- CoGe4 in No. 68: DFT (r2SCAN) (remark: doubtful) density of states within about 0.4 eV of the Fermi level 0.407 states/eV per atom, shear modulus (Hill average) 65.48 GPa, Young's modulus (Hill average) 162.7 GPa, highest zone-centre vibration of the computed cell 274.8 cm⁻¹, Poisson's ratio (Hill average) 0.242, longitudinal speed of sound in a polycrystal 5.232 km/s
- ClFHNa in No. 31: DFT (LDA) energy of mixing from NaHF2 and NaHCl2 in the Pnnm structure 21.53 meV/atom
- ruthenium monoboride in No. 187, biaxially strained by +2.4% in the (11-20) plane: rev-vdW-DF2 calculated band gap 0.00 eV
- Mg6O7Zn in No. 166, external pressure of 2 GPa: hybrid DFT (HSE06) calculated smallest direct gap 5.492 eV
- OTiZr3 in No. 221: PET-OMat-S (machine-learned potential) (remark: without LO-TO splitting) highest zone-center phonon 475 cm-1
- AlCd2NaS4 in No. 121: DFT (PBEsol) (remark: without LO-TO splitting) highest zone-center phonon 438 cm-1
- Ga3InP3Sb in No. 156: HISS calculated smallest direct gap 0.555 eV
- Zn4SSe2Te in Amm2: MS0 electron effective mass 0.14 m_e
- Hf3S6Se4Zr2 in No. 156, external pressure of 0.5 GPa: r2SCAN+D3(BJ) change in volume -1.587 %
- SrIr2As2 in I4/mmm: AM05 lowest optical phonon at the zone centre (negative if imaginary) 90.40 cm⁻¹
- Cd3MgSeTe3 in No. 8: DFT (r2SCAN) volume 33.2 Å³/atom
- BaCu2HfS4 in No. 23, +2.4% strain applied along the [100] axis: DFT (PBEsol) (remark: without LO-TO splitting) highest zone-center phonon 357 cm-1